We ran r2SCAN+U on MnCoSiO4 in Cc and found that its largest atom-resolved magnetic moment is 4.06 μB, its net magnetization is 0.00 T and its energy of the lowest non-ferromagnetic order relative to the ferromagnetic state is -38 meV per magnetic atom. When monoclinic KClO3 in P2_1/m is calculated with HSE06, the net spin moment is 0.00 μB per atom. When Zn2IrRu in R-3m is calculated with r2SCAN, the largest atom-resolved magnetic moment is 0.90 μB, the net magnetization is 0.00 T, the absolute DOS spin polarization at EF is 0.0 % and the energy of the lowest non-ferromagnetic order relative to the ferromagnetic state is -18 meV per magnetic atom. We ran r2SCAN on Li2MnF6 in I4122 and found that its computed E_gap is 3.37 eV. We ran r2SCAN+U+rVV10, Reuss's bound at 300 K on FeO3H3 in Cc and found that its bulk modulus at 300 K (Reuss average, r2SCAN+U) is 58 GPa. We ran HSE06 on FeMgO3 in R3 and found that its electronic band gap at the HSE06 level is 1.82 eV. We ran PBE on Sc4Be5Si3 in Pmm2 and found that its cell volume per atom is 14.4 Å^3/atom. We ran r2SCAN on CaLiRbTe2 in I-4m2 and found that its crystallographic density Dx is 3.45 g/cm³, its decomposition energy ΔEd (compound minus competing phases) is 107 meV per atom and its cohesive energy Ec is 3.21 eV atom⁻¹. We ran r2SCAN on MgAg3Al2 in Immm and found that its net spin moment is 0.00 μB per atom. We ran r2SCAN on Re3CrB2 in Pmc2_1 and found that its net spin moment is 0.00 μB per atom. We ran r2SCAN+rVV10 on SrVF6 in R-3 and found that its formation energy from the elements is -3.64 eV atom⁻¹. When Ti2GdB6 in Pmma is calculated with PBE, the formation energy from the elements is -0.80 eV atom⁻¹.